* reaction Ta((CH3)3CNH)(NH3)* → Ta((CH3)3CNH2)(NH2)* on N-terminated ε-TaN(10-11): rev-vdW-DF2 (remark: this method puts whole depositions too far uphill) reaction energy (each species adsorbed separately) -0.07 eV
* amorphous indium gallium zinc oxide with an atomic ratio of In:Ga:Zn = 5:1:3, O atom (neighbours Ga at 1.83 Å (which has 4 O), Zn at 1.95 Å (4 O), Zn at 2.03 Å (5 O), In at 2.19 Å (5 O); 3.55 Å from the defect) at interstitial H (charge -1; as H on metal; nearest metals Zn at 1.7 Å, In at 1.9 Å, In at 2.9 Å, Zn at 3.1 Å and In at 3.5 Å): DFT (r2SCAN) (remark: such values missed their lab check; a learned potential made the glass; usually not the lowest form at this charge; includes a lasting rearrangement of the glass) quadrupole coupling C_Q of ¹⁷O 2.33 MHz, field-gradient asymmetry η 0.81
* wurtzite Al₀.₆₇Sc₀.₃₃N alloyed with Y at 16.7% of the cation sites, (0001) film at +1% biaxial strain, one quasi-random Al24Sc16Y8N48 cell, single domain: DFT (LDA) (remark: not checked against measurements) elastic constant C11 255 GPa, elastic constant C12 159 GPa, elastic constant C13 133 GPa, elastic constant C33 141 GPa, elastic constant C44 107 GPa
* elementary step (CH₃)₃CNH* → (CH₃)₃CN* + H* on Si-terminated MoSi₂(101̄1) (hexagonal phase): optB88-vdW//rev-vdW-DF2 (remark: the same calculation in rev-vdW-DF2 missed its lab check) activation barrier from the adsorbed reactant 1.13 eV
* interstitial F in the Al(111) subsurface, 2.0 F atoms/nm², most stable site up to 2.15 Å deep: BEEF-vdW on rescaled rev-vdW-DF2 geometries (remark: the same calculation in rev-vdW-DF2 missed its lab check on pure metals) absorption energy (F taken from gaseous HF minus ½ H2, negative if exothermic) 0.27 eV
* amorphous HfO2 with 6.7 OH per nm², reaction [C5HF6O2]* + Hf(NMe2)4 → NMe2* + [C5HF6O2]Hf(NMe2)3* (Hf(NMe2)4 = tetrakis(dimethylamido)hafnium) at a full inhibitor layer of hexafluoroacetylacetone (enol) (bound by Hhfac + OH* → C5HO2F6* + H2O; 2.5 per nm²), 1.19 nm² cell: HSE06-D3(BJ)//r2SCAN+rVV10 (remark: not checked against measurements; from a constrained structure, not a true saddle; one patch of a glass that a learned potential made) transition-state energy (relative to the separated reactants) 3.36 eV, activation barrier (from the adsorbed state) 3.94 eV
* SiH₄ on the (111) surface of rhodium precovered with 9.9 silicon atoms per nm², 1.01 nm² cell: rev-vdW-DF2 net Bader charge on the adsorbate -0.03 e, work function change on adsorption -0.06 eV, highest harmonic wavenumber of the adsorbate 2169 cm-1
* rutile (TiO₂), Sn substitutional on Ti: DD-RSH-CAM (remark: not converged with the cell's size; a charge may not be stable) transition level above valence band (+2/+1) 0.15 eV, transition level below conduction band (+2/+1) 3.93 eV
* cubic BAs (space group #216), Zn substitutional on B, charge -1, no free-carrier scattering, 1e20 defects/cm³: PBEsol (partly with r2SCAN force constants) + T-matrix and Boltzmann transport (remark: the same calculation in r2SCAN missed its lab check on dopants that give free carriers) lattice thermal conductivity at 300 K (free paths limited by boundaries to 20 nm) 18.1 W/(m K), lattice thermal conductivity at 300 K (free paths limited by boundaries to 100 nm) 47.8 W/(m K), lattice thermal conductivity at 300 K (free paths limited by boundaries to 1000 nm) 93.2 W/(m K)
* gaseous RhFCl, name: chlorofluororhodium: ωB97X-D3(BJ) Rh-F distance 1.856 Å, Rh-Cl distance 2.190 Å, Cl-Rh-F angle 179 degrees
* OH-terminated amorphous SiO₂ (4.1 OH nm⁻²), C atom (in C2H6NSn; bonded to 3 H and N; one of 2 alike) of the adsorbed product of the step O-H* + (O)2Sn(NMe2)2* → (O)3Sn(NMe2)* + HNMe2 (earlier: Sn(NMe2)4 binds at O-H and loses NMe2 as HNMe2, then the grafted group loses NMe2 as HNMe2 to another O-H), coverage 0.69 per nm²: HSE06 ΔSCF on r2SCAN+rVV10 geometries (remark: its lab check passed, but had no case like this; one small patch, and a learned potential made the glass; the surface is metastable, as it has a lower form; the product may have lower forms) core-level C 1s binding energy (from the vacuum level of the adsorbate-free surface, calibrated to one measured line) 291.34 eV
* HfCp(NMe2)3 adsorbed on bare C54-TiSi2(001), coverage 0.64 per nm², intact: optB88-vdW (remark: not checked against measurements; partly dissociated, with a bond stretched by over 18%; the thin slab distorts; the surface is metastable, as it has a lower form) adsorption energy (negative if bound) -1.87 eV
* amorphous In-Ga-Zn oxide (In:Ga:Zn = 1:1:2), Ga atom (bonded to 5 O; 3.74 Å from the defect) at interstitial H (charge -1; as H on metal; nearest metals Zn at 1.5 Å, In at 2.0 Å, In at 3.3 Å, Zn at 3.6 Å and In at 3.7 Å): DFT (r2SCAN) (remark: not checked against measurements; a learned potential made the glass; usually not the lowest form at this charge; includes a lasting rearrangement of the glass; without the cell's charged background, about 0.2 eV higher per unit of positive charge; with the core hole its sign may differ) initial-state Ga 1s binding-energy shift (relative to its element's mean in the defect-free film) -0.38 eV, initial-state Ga 1s binding-energy shift (relative to the same atom without the defect) -0.01 eV
* one Sn atom on free-standing pristine monolayer 1H-WSe2: HSE06+rVV10 on r2SCAN+rVV10 geometries (remark: not checked against measurements; assumes that the spin changes freely) barrier to pass through the sheet from where it lands 4.57 eV
* gas-phase reaction SbEt3 → SbEt2 + Et: ωB97M-V//PBE0-D3(BJ) bond dissociation enthalpy at 298 K 233.8 kJ/mol, Gibbs energy of reaction at 298 K and 1 bar 175 kJ/mol, Gibbs energy of reaction at 500 K and 1 bar 135 kJ/mol, Gibbs energy of reaction at 700 K and 1 bar 94 kJ/mol
* gas-phase reaction Ti(NMe2)3(NiPr2) → Ti(NMe2)3 + NiPr2: a collision-limit estimate on ωB97M-V//PBE0-D3(BJ) (remark: not checked against measurements) log10 of an upper bound on the high-pressure rate constant in s⁻¹ (200 °C) -14.1, log10 of an upper bound on the high-pressure rate constant in s⁻¹ (300 °C) -8.0, log10 of an upper bound on the high-pressure rate constant in s⁻¹ (400 °C) -3.8
* neutral Ga atom interacting with a neutral Cd atom in vacuum, lowest electronic state found, relative to the separate atoms: scalar-relativistic MP2 (remark: not checked against measurements) interaction energy (2.4 Å apart) 0.007 eV, interaction energy (2.6 Å apart) 0.040 eV
* Si(100)-(2×1), with one H on each dimer atom, band of the symmetric C-H stretch of CH2 bonded to two C (mixed with the symmetric C-H stretch of CH2 bonded to C and Si; one mode per cell) at the reacting site after the step Si-H* + Si(nPr)(OMe)3 → Si-Si(nPr)(OMe)2* + MeOH, 1.2 nm² cell: rev-vdW-DF2 (remark: the product may have lower forms) harmonic wavenumber 2900 cm-1
* the intermediate in the aqueous cleavage of the Si-N bond of Si(NH2)3-NHCH3 (a cluster model of SiCN) by water, 3 further explicit waters, in pure water, associative path; at this point: adduct: ωB97M-V/SMD//B3LYP-D4 Si-N Wiberg bond order (bond to the leaving group) 0.35, intrinsic atomic orbital charge on the central Si 1.72 e, intrinsic atomic orbital charge on the leaving N -0.62 e, Si-O Wiberg bond order (new bond) 0.58
* amorphous In-Ga mixed oxide with a molar In-to-Ga ratio of 1:2, Ga atom (bonded to 5 O; to 4 O without the defect; 3.76 Å from the defect) at an O vacancy (charge 0; the missing O was bonded to 1 In and 3 Ga; nearest metals In at 1.8 Å, Ga at 1.9 Å, Ga at 2.3 Å, Ga at 2.3 Å and Ga at 3.2 Å): DFT (r2SCAN) (remark: not checked against measurements; a learned potential made the glass; with the core hole its sign may differ) initial-state Ga 1s binding-energy shift (relative to its element's mean in the defect-free film) 0.37 eV, initial-state Ga 1s binding-energy shift (relative to the same atom without the defect) 0.13 eV
* the reaction 4 Zn(C2H5)2(g) + MoCl4(g) → Mo(s) + 4 Zn(C2H5)Cl(g) + 4 C2H4(g) + 2 H2(g): r2SCAN+rVV10//rev-vdW-DF2 (remark: this method missed its lab check, putting depositions too far uphill) electronic reaction energy 0.56 eV, reaction free energy with each gas at 1 bar (200 °C) -3.14 eV, reaction free energy with each gas at 1 bar (300 °C) -3.79 eV, reaction free energy with each gas at 1 bar (400 °C) -4.44 eV
* gaseous TeHF: PBE0-D3(BJ) dipole moment 2.10 D, HOMO energy -6.70 eV, calculated HOMO-LUMO gap 4.14 eV, zero-point energy 20.7 kJ/mol, standard entropy at 298 K 261 J/(mol K), harmonic wavenumber of the strongest infrared band 623 cm-1
* Si-O cleavage in Si(OH)₃-OPO(OH)₂ (cluster model of PSG, etchant: OH⁻, solvent: water), 3 further explicit waters, etchant at 1 mol/L, associative path: r2SCAN-D4/SMD//B3LYP-D4 (remark: this method missed its lab check) Gibbs energy barrier at 25 °C (largest rise from the reactants or any minimum reached first) 46.5 kJ/mol, log10 of the Eyring rate per bond in s⁻¹ (25 °C, 1 mol/L of etchant) 4.6
* Al₀.₇₅Sc₀.₂₅N:In (16.7 cat%), layered hexagonal structure with the layers fixed flat, stress-free, one quasi-random Al28Sc12In8N48 cell: HSE06 on r2SCAN+rVV10 geometries (remark: this method missed its lab check) calculated band gap (counting any defect levels) 3.15 eV
* bixbyite Y₂O₃, N substitutional on O, in its lowest form at each charge: DD-r2SCAN (remark: not checked against measurements) transition level above valence band (+2/0) 2.34 eV, pressure coefficient of the transition level's height above the valence band (+2/0) -7 meV/GPa, pressure coefficient of the transition level's depth below the conduction band (+2/0) 36 meV/GPa
* wurtzite GaN (space group P63mc), Pt on Ga's site, charge 0, spin 3/2, about C3v symmetry, nucleus: Ga with 4 N at 1.93 to 1.95 Å, 3.21 Å from the atom with the most spin, mean of 6 alike: PBEsol on HSE06 geometries quadrupole coupling eQVzz/h of ⁶⁹Ga -4.52 MHz, net spin on the atom (in its Voronoi cell) 0.014 electrons
* antiferrodistortive TiSrO₃, Mg substitutional on Ti, charge -1, spin 1/2, about C1 symmetry, nucleus: O with 2 Ti at 1.98 to 2.11 Å and 3 Sr at 2.68 to 2.79 Å, 2.38 Å from the atom with the most spin: hybrid DFT (HSE06) (remark: this charge is never the stable one; some of the distortion may be the host's own) principal ¹⁷O hyperfine value (smallest in size) 22.8 MHz, principal ¹⁷O hyperfine value (middle in size) 23.7 MHz, principal ¹⁷O hyperfine value (largest in size) -181 MHz, core-polarization part of the isotropic ¹⁷O hyperfine coupling 59.3 MHz
* Al₂Pt (space group #225), 1/2[11̄0](111) slip, between atomic planes 1.71 Å apart: LDA on r2SCAN geometries (remark: not checked against measurements) unstable stacking fault energy (relaxed only along the normal) 1377 mJ/m²
* gas-phase reaction WCl5(OiPr) → WCl5 + OiPr: ωB97M-V//PBE0-D3(BJ) (remark: not checked against measurements; unsure, as CCSD(T) disagrees; spin-orbit coupling is treated only roughly) bond dissociation enthalpy at 298 K 258.4 kJ/mol, Gibbs energy of reaction at 298 K and 1 bar 205 kJ/mol, Gibbs energy of reaction at 500 K and 1 bar 168 kJ/mol, Gibbs energy of reaction at 700 K and 1 bar 130 kJ/mol
* hydroxylated cubic bixbyite In₂O₃(111) with 3.4 bridging OH groups per nm², reaction O-H* + In(acac)3 → O-In(acac)2* + Hacac (first ligand exchange), 1.78 nm² cell: rev-vdW-DF2//r2SCAN+rVV10 (remark: r2SCAN+rVV10 missed its lab check on barriers) overall barrier (largest rise from any state to a later one, desorption included) 1.15 eV
* the gas-phase reaction SiCl3(OH) → SiCl2(OH) + Cl: PBE0-D3(BJ) bond dissociation enthalpy at 298 K 456.0 kJ/mol, reaction entropy at 298 K and 1 bar 147 J/(mol K)
* the reaction Si2H6* → 2 SiH3* on Si-terminated CoSi2(111) precovered with 1.8 PF3 per nm², 1.12 nm² cell: rev-vdW-DF2 (remark: not checked against measurements) reaction energy (each species adsorbed separately) -1.34 eV